Simulation summary

- Ni4AuAl3 in P4/mmm, Zn substituting for Al (site 1 of 3), 1 in 12: DFT-LDA electronic density of states near the Fermi level (within about 0.4 eV) 0.469 states/eV per atom
- IrCuAl2 intermetallic in Cmme: DFT (PBEsol) electronic density of states near the Fermi level (within about 0.4 eV) 0.095 states/eV per atom
- BaSrMg4 intermetallic in F-43m, neutral Ba_i, 24-atom cell: vdW-DF-cx electronic density of states near the Fermi level (within about 0.4 eV) 0.755 states/eV per atom
- Zr2Nb2WC5 (zirconium niobium tungsten carbide) in Cm: r2SCAN meta-GGA electronic density of states near the Fermi level (within about 0.4 eV) 0.292 states/eV per atom